Simulation summary

BiSb3Se4Te2 (No. 6), (001) in-plane biaxial strain of +3%; TPSS (remark: doubtful: the gap is so narrow that the bands may be inverted); reciprocal of the direction-averaged inverse hole effective mass: 0.116 m0
Sn2NCl (No. 115); PBEsol; theoretical density: 5.660 g/cm3; average distance from each atom to its closest neighbor: 2.365 Å; unit-cell parameter a: 3.334 Å; c-axis length: 7.573 Å; mean bond length between the Sn site and its 2 nearest neighbours: 2.186 Å